Calculated properties

1. NaLi3S2 [Pmc2_1]: r2SCAN+rVV10 magnetic moment 0.00 Bohr magnetons per atom
2. K4BeAs2 [R-3m]: r2SCAN+rVV10 ρ_calc 2.22 g/cm3, formation energy with respect to competing phases -48 meV atom⁻¹, cohesive energy of the solid 2.51 eV per atom